crystal & symmetry & case & method & remark & result & experiment \\
\hline
Sc2ZrZnC & #123 & - & DFT (r2SCAN) & - & atomic volume 18 Å³/atom & - \\
ZrTa & #129 & - & HSE03 & - & theoretical energy band gap 0.0 eV & - \\
ScAu2Si2 & #139 & - & DFT (r2SCAN) & - & E_f -0.4 eV/atom & - \\
Hf3SnO8 & #121 & +3.6% equibiaxial strain in (001) & optB88-vdW & - & theoretical energy band gap 3.2 eV & - \\
InGa2P2As & #119 & +1.2% equibiaxial strain in (001) & DFT (PBEsol) & - & atomic volume 23 Å³/atom & - \\
W2Co3Al & #65 & -2.4% equibiaxial strain in (001) & DFT (r2SCAN) & - & first-shell Al bond distance (max.) 2.763 Å; strain along the (001) plane normal 2.139 % & - \\
MgZnSn & #186 & - & DFT (PBEsol) & without LO-TO splitting & highest-frequency Γ mode without LO–TO splitting 193 1/cm & - \\
CsRb3AuI2Cl & Pm & - & DFT (r2SCAN) & - & ρ 3.914 g/cc; mean NN distance 3.495 Å; lattice parameter a 8.807 Å; b-axis length 5.069 Å; c-axis length 8.819 Å; β (conventional cell) 109.3 deg & - \\
BaAu2Ni & #166 & - & DFT (r2SCAN) & - & room-temperature resistivity 17 μΩ-cm & - \\
Sr2Ni3 & #71 & - & DFT (r2SCAN) & without LO-TO splitting & highest-frequency Γ mode without LO–TO splitting 235 1/cm & - \\
CsRb2KS2 & #115 & - & TPSS & - & theoretical energy band gap 2.4 eV & - \\
Fe3Al & #225 & +3.6% equibiaxial strain in (111) & DFT (LDA) & - & net magnetization 1.6 μB/atom & unstrained Fe3Al (Fm-3m): saturation moment per atom 1.3 μB \\
Si3GeS4Se4 & #1 & - & DD-RSH-CAM & - & theoretical energy band gap 3.8 eV & - \\
Mg2RhAu4 & I4/mmm & - & optB86b-vdW & - & density of electronic states g(E) within roughly 0.2 eV on either side of the Fermi level 0.340 states/eV per atom & - \\
Ti2Co3Al & #65 & - & EAM (force field) & - & atomic volume 14 Å³/atom & - \\
Ba3Cu2Cd2As4 & #164 & - & WC & - & E_f -0.7 eV/atom & - \\
RhSn2 & I4/mcm & - & PBEsol+DMFT & - & largest screened d-shell local moment in the paramagnetic phase 0.052 Bohr magnetons; largest instantaneous d-electron local moment 1.154 Bohr magnetons; mass enhancement factor 1.062 & - \\
AuPt2Zn & #119 & - & MACE-MPA-0 (machine-learned potential) & - & atomic volume 16 Å³/atom & - \\
Hf3VC2N2 & #99 & - & r2SCAN+SOC & - & density of electronic states g(E) within roughly 0.2 eV on either side of the Fermi level 0.326 states/eV per atom; maximum spin magnetic moment on a single atom 1.840 Bohr magnetons; largest absolute orbital contribution to an atom's magnetic moment 0.033 Bohr magnetons & - \\
Hg6SeTe5 & Pmm2 & - & hybrid DFT (HSE06) & - & E_f -0.3 eV/atom & - \\
Ga2TeSH2 & #1 & - & rVV10 & - & harmonic mean of the directional hole effective masses 2.786 m₀; ω_max(Γ) of the simulation cell 4268 1/cm & - \\
Ca2ZnAl3 & #166 & - & rev-vdW-DF2 & - & density of electronic states g(E) within roughly 0.2 eV on either side of the Fermi level 0.525 states/eV per atom & - \\
NbCo2Cu & Fm-3m & +0.75% biaxial strain in the (001) plane & SCAN & - & atomic volume 12 Å³/atom & - \\
Mg2GaBiO6 & #146 & - & SevenNet-l3i5 (machine-learned potential) & - & C44 62.43 GPa; Poisson's ratio (Voigt–Reuss–Hill average) 0.298; v_L (polycrystal) 6.151 km s⁻¹; transverse acoustic velocity v_T in polycrystalline form 3.297 km s⁻¹; Debye temperature derived from elastic moduli 486.3 K & - \\